First-principles data

Compound	Symmetry	System	Theory	Remark	Result
Al<sub>3</sub>B<sub>2</sub>As<sub>5</sub>	R3m, #160	-1.2% biaxial strain in the (10-10) plane	r2SCANh	-	calculated minimum direct band gap 1.202 eV; total energy per atom referenced to zero strain 3.705 meV per atom; mean in-plane stress σ<sub>∥</sub> (positive = tensile) -2.635 GPa
SnSi<sub>3</sub>	Imm2, #44	+1.6% uniaxial strain along [001]	CHGNet 0.3.0 (machine-learned potential)	without LO-TO splitting	top zone-centre optical mode 361 cm-1
BaRhO<sub>2</sub>	Cmcm, #63	-	MACE-MPA-0 (machine-learned potential)	-	formation energy from the elements -1.73 eV per atom
La<sub>2</sub>FeAlO<sub>6</sub>	I4/m, #87	+3% biaxial strain in the (001) plane, other dimensions held	PBEsol+DMFT	not the ground state	largest persistent d-electron local moment in the paramagnet 4.703 μ_B; largest instantaneous d-shell moment m<sub>inst</sub> 4.730 μ_B